Calculated properties

Cu (Fm-3m), solute Co on the (100) surface, unreconstructed, with the step along [011], on the vicinal (9 -1 1) surface with terraces 11.4 Å wide, one Co per 7.6 Å of step, with Co in place of a step-edge Cu atom by LDA on rescaled PBEsol geometries → magnetic moment on the Co atom 1.4 Bohr magnetons